Simulation summary

We ran PET-OMat-S (machine-learned potential) on InSbTe₃ [Cc, monoclinic] and found that its E_f is -0.1 eV atom⁻¹. When MgZnInAl₃O₈ [Cm, monoclinic] is calculated with PBE, the E_f is -2.4 eV atom⁻¹. We ran PBE on TiSnSi2O8 [P3m1] (remark: doubtful: it includes the strain energy of another functional's geometry) and found that its E_f is -2.3 eV atom⁻¹. We ran MACE-MPA-0+D3(BJ) (machine-learned potential) on In₄Se₃S [Pm, monoclinic] and found that its E_f is -0.5 eV atom⁻¹. We ran SevenNet-l3i5 (machine-learned potential) on HfZr₂CN₂ [I4mm, tetragonal] and found that its E_f is -1.5 eV atom⁻¹. When Na₂AgIn₃S₆ [C2/m, monoclinic] is calculated with PBEsol, the E_f is -0.7 eV atom⁻¹. We ran PBE on GeSi₃C [Cm, monoclinic] (remark: doubtful: it includes the strain energy of another functional's geometry) and found that its E_f is 0.3 eV atom⁻¹. We ran AM05 on Mg₄Ni₃ [C2/m, monoclinic] (remark: doubtful: it includes the strain energy of another functional's geometry) and found that its E_f is 0.0 eV atom⁻¹. We ran MACE-MPA-0 (machine-learned potential) on Ba2ZrTaO6 [Fm-3m] and found that its E_f is -3.2 eV atom⁻¹. When Pb₅S₂Se₂Te [R3̄m, rhombohedral] is calculated with LAK (remark: doubtful: it includes the strain energy of another functional's geometry), the E_f is -0.6 eV atom⁻¹. We ran SevenNet-0 (machine-learned potential) on a sheet of In3GaS4 and found that its E_f is -0.6 eV atom⁻¹. We ran PBEsol on Pt3CoSi4 [Cmc21] and found that its E_f is -0.7 eV atom⁻¹. When HfZrNbN₃ [I4mm, tetragonal] is calculated with PET-OMat-S (machine-learned potential), the E_f is -1.5 eV atom⁻¹. We ran PET-OMAD-S (machine-learned potential) on Y2Sc3In3N8 [Cmm2] and found that its E_f is -1.1 eV atom⁻¹. We ran PET-OMat-S (machine-learned potential) on MnFeGe₂ [P2₁, monoclinic] and found that its E_f is -0.1 eV atom⁻¹. When Sn₂GeSi [P3m1, trigonal] is calculated with PBEsol, the E_f is 0.2 eV atom⁻¹.